Simulation summary

When C₄Hf₂NbTa [C2/m] is calculated with r2SCAN meta-GGA, the shortest distance from Ta to its first shell of neighbours is 2.242 Å and the longest distance from Ta to its first shell of neighbours is 2.244 Å.
We ran rev-vdW-DF2 on LiInO2 [P4/mmm] (at 20 GPa) and found that its change in volume is -10.80 %.
When MnRuAs [P-62m] (-3% biaxial strain in the (0001) plane) is calculated with LAK, the density of states within about 0.2 eV of the Fermi level is 0.268 states/eV per atom, the spin polarisation near the Fermi level is -32.91 %, the largest spin moment on one atom is 3.959 μB, the energy relative to the unstrained cell is 25.69 meV/atom and the mean in-plane stress, positive in tension is -9.415 GPa.
When β-antimony(III) oxide ((001) biaxial strain, ε∥ = +4.5%, ε⊥ = 0) is calculated with DFT (PBEsol), the electron effective mass is 0.57 m_e.
We ran HSE06 hybrid DFT on a 2D form of Sb₂SeTe₂ and found that its ionization potential is 5.30 eV.
We ran PBE+D3(BJ) on O₂₅P₆Si₅ [R3̄] and found that its calculated smallest direct gap is 5.620 eV.
When ordered Hf₀.₆Zr₀.₄N [R3̄m] (uniaxially strained by +2% along [11̄00], zero transverse strain) is calculated with DFT (PBEsol), the density of states within about 0.2 eV of the Fermi level is 0.327 states/eV per atom, the energy relative to the unstrained cell is 6.517 meV/atom and the uniaxial stress, positive in tension is 9.129 GPa.
When CaF2-type nickel disilicide ((001) biaxial strain, ε∥ = +1.5%, ε⊥ = 0) is calculated with MACE-MPA-0 (machine-learned potential) (remark: without LO-TO splitting), the highest zone-center phonon is 262 cm-1.
We ran revTPSS on BaNbSb₂ [I4/mmm] (remark: doubtful) and found that its density of states within about 0.2 eV of the Fermi level is 0.559 states/eV per atom.
When O₆PbSr₂Ti [I4/m] is calculated with RPBE (remark: doubtful: it includes the strain energy of another functional's geometry), the formation energy is -2.20 eV/atom.
We ran DFT-LDA on AlGa₃P₃Sb [Pmm2] (lattice fixed to that of Ga₃AlAs₃Sb) and found that its bulk modulus is 53 GPa.
When CsH₂O₄Sb [P2₁] (biaxially strained by -0.75% in the (001) plane) is calculated with DFT (PBE), the longest distance from Sb to its first shell of neighbours is 1.944 Å and the strain normal to the (001) plane is 0.728 %.
We ran DFT (PBE) on CuGaNiPd [F4̄3m] (P = 5 GPa) and found that its volume is 12.7 Å³/atom.
We ran PET-MAD-S 1.6 (machine-learned potential) on MoN₂Ti [P6̄m2] and found that its formation energy is -1.15 eV/atom.
We ran DFT-LDA on cadmium [P6/mmm] and found that its density of states within about 0.2 eV of the Fermi level is 0.367 states/eV per atom.
When hexagonal germania is calculated with DFT (PBEsol) (remark: doubtful), the birefringence (extraordinary less ordinary index) is 0.031. In the lab, it shows a size of the birefringence of 0.04 (hexagonal).